calcium magnesium sulfide CaMg$_2$S$_3$ (P$\bar{3}$m1); MACE-MPA-0+D3(BJ) (machine-learned potential); shear modulus (Hill average) 49.79 GPa; Young's modulus (Hill average) 122.3 GPa; elastic constant C11 133.9 GPa; elastic constant C12 42.39 GPa; elastic constant C13 44.88 GPa; elastic constant C33 145.2 GPa
Ag2 Al2 S1 Se2 Te1 (C2, No. 5), -0.5% isotropic strain within the (001) plane; r2SCAN; static dielectric constant 8.7
gallium telluride Ga$_2$Te$_3$ (Imm2); HSE03; computed smallest direct gap 0.969 eV
CaMgAu2Al (F222); AM05; volume 20.9 Å³ per atom
Cd$_3$Zn$_3$SeTe$_5$ (P3m1), at 1.5 gigapascals; Stillinger-Weber (force field) (remark: without LO-TO splitting); highest zone-center phonon frequency 296 cm⁻¹
rutile SnO2 (P42/mnm), at 4.5 GPa; LDA (remark: without LO-TO splitting); highest zone-center phonon frequency 775 cm⁻¹ [experiment: SnO2 (rutile, P42/mnm) at ambient pressure: highest zone-centre phonon = 782 cm⁻¹ (single crystal, B2g)]
vanadium ruthenium cobalt silicide VRuCoSi$_3$ (R3m), at 3 gigapascals; r2SCAN; density of states within about 0.2 eV of the Fermi level 0.591 states/eV per atom
Ta-W-Ru compound Ta$_3$W$_2$Ru (P3m1); PBEsol; resistivity times mean free path, ρλ (in the basal plane) 10.98 10⁻¹⁶ Ω m²; resistivity times mean free path, ρλ (along c) 11.80 10⁻¹⁶ Ω m²; Poisson's ratio (Hill average) 0.309; longitudinal speed of sound in a polycrystal 4.940 km/s; transverse speed of sound in a polycrystal 2.596 km/s; elastic Debye temperature 342.0 K
α-GeTe (R3m), -2.4% biaxial strain in the (10-10) plane; mBEEF; energy relative to the unstrained cell 2.976 meV/atom; mean in-plane stress, positive in tension -1.351 GPa
aluminum bismuth selenide AlBiSe (P2$_1$/m), -2.4% uniaxial strain parallel to [010]; LDA (remark: doubtful: the gap is so narrow that the bands may be crossed or inverted); computed smallest direct gap 0.539 eV
HfPd2Si2 (I4/mmm); PBEsol (remark: without LO-TO splitting); highest zone-center phonon frequency 551 cm⁻¹
Hf-Pd-Mg compound HfPd$_2$Mg (P6$_3$/mmc); PBEsol; formation energy -0.63 eV per atom
Heusler ScPd2In (Fm-3m), on the lattice of TiPd2In; PET-OMAD-S (machine-learned potential); lowest optical phonon at the zone centre (negative if imaginary) 115.1 cm⁻¹
Se$_4$O$_9$ (R$\bar{3}$); r2SCAN; computed band gap 1.91 eV
Mg$_6$Te$_5$S (Pm); r2SCAN; static dielectric constant 7.4
MnWPt10 (C2/m); HSE06 (remark: not the ground state); net magnetic moment 0.54 μB per atom
BaSrNCl (R3m); PET-MAD-S 1.6 (machine-learned potential); formation energy -1.67 eV per atom
Au3AlGa2O6 (C2/m); PBEsol; lowest optical phonon at the zone centre (negative if imaginary) 99.99 cm⁻¹
Zr2Hf3Ir (R-3m); PBEsol; bulk modulus 134 GPa
GaAlAsBi (R3m); PBEsol; density of states within about 0.2 eV of the Fermi level 0.077 states/eV per atom
Mg3HfTi2Zr3Pd3 (Cmm2); r2SCAN; density of states within about 0.4 eV of the Fermi level 0.597 states/eV per atom; highest zone-centre vibration of the computed cell 271.3 cm⁻¹; energy of mixing from MgHfZrPd and MgTiZrPd in the P4mm structure 8.020 meV/atom
SnPt$_2$S$_4$Se$_2$ (P3m1), +1.5% uniaxial strain parallel to [1$\bar{1}$00]; HSE06+D3(BJ); computed band gap 0.67 eV
In$_6$AlAs$_6$P (R3m); r2SCAN; computed smallest direct gap 0.372 eV
C$_2$H$_6$Zn (P2$_1$/c); rVV10 (remark: without LO-TO splitting); highest zone-center phonon frequency 3026 cm⁻¹
Ag2HgSnS2Te2 (C2); HSE06; mean electron effective mass 0.08 electron masses
Hf-Mo-Al compound Hf$_2$MoAl$_3$ (R$\bar{3}$m); PBEsol; density of states within about 0.2 eV of the Fermi level 0.678 states/eV per atom; shear modulus (Hill average) 90.46 GPa; Young's modulus (Hill average) 224.5 GPa; elastic constant C11 251.6 GPa; elastic constant C12 83.63 GPa; elastic constant C13 90.19 GPa
BeZnSi$_2$As$_4$ (I$\bar{4}$); r2SCAN (remark: doubtful); mean electron effective mass 0.31 electron masses
cadmium tantalum oxide CdTa$_2$O$_6$ (C2/m); SevenNet-l3i5 (machine-learned potential); volume 13.8 Å³ per atom
In$_3$Ga$_5$Se$_5$S$_3$ (P3m1), +1.5% equibiaxial strain in (0001), other strain components zero; B1WC; computed band gap 1.33 eV
Mg-Ag-Zn compound MgAgZn$_2$ (I4/mmm); LDA; density of states within about 0.2 eV of the Fermi level 0.228 states/eV per atom; mean Fermi velocity 10.89 10⁵ m/s
Ti$_3$Pt$_2$PdIn$_2$Al (Amm2); SevenNet-l3i5 (machine-learned potential); volume 17.3 Å³ per atom
NiC2N2SeS (Cm), +3% uniaxial strain along [010], other dimensions held; HSE06; largest spin moment on one atom 1.561 μB